When polar orthorhombic (Pca21) Hf0.5Zr0.5O2 with Sc on 6.25% of the cation sites and compensating vacancies on 1.56% of the O sites ((001) film at +1% biaxial strain, one quasi-random Hf15Zr15Sc2O63 cell) is calculated with r2SCAN+rVV10, the average Born effective charge of Sc is 3.92 e, the average Born effective charge of Hf is 5.21 e, the average Born effective charge of Zr is 5.30 e and the average Born effective charge of O is -2.63 e.